{"formula": "In6Al2Sb3As5", "sg": "R3m", "xc": "r²SCAN", "cell volume per atom [Å³/atom]": 29.5}
{"formula": "Ti3Ag3Au", "sg": "Amm2", "xc": "GGA-PBEsol", "cell volume per atom [Å³/atom]": 16.4}